DFT-PBE run on ordered Ga0.25In0.75N (Pm), +2% biaxial strain in the (001) plane finished: cell volume per atom = 15.3 Å^3/atom
DFT-PBE run on GeSe (germanium monoselenide), sheet finished: electron affinity = 3.39 eV
GW (G₀W₀@PBEsol) run on ordered Al0.75Ga0.25P (P-43m) finished: calculated VBM–CBM gap = 2.19 eV
DFT-PBEsol run on ordered MgSe0.2Te0.8 (R3m) finished: electron band mass = 0.20 m₀
DFT-PBEsol run on Mo6S8Sb (R-3), +4.5% biaxial strain in the (0001) plane, other dimensions held finished: N(E) within ~0.4 eV of EF = 0.491 states/eV per atom, strain energy per atom = 34.98 meV atom⁻¹, average in-plane normal stress (+ tensile, − compressive) = 6.013 GPa
GW (G₀W₀@PBE) run on Li3Bi (trilithium bismuthide) (P63/mmc) finished: calculated VBM–CBM gap = 0.89 eV; vs measured: Li3Bi (Fm-3m): band gap 0.7 eV (thermal gap)
DFT-PBE run on hcp yttrium (P63/mmc) finished: N(E) within ~0.2 eV of EF = 1.990 states/eV per atom, average electron speed at the Fermi level = 2.569 10⁵ m/s
DFT-PBEsol run on Sr2SnTiO6 (I4/m), -1% biaxial strain in the (100) plane finished: cell volume per atom = 12.4 Å^3/atom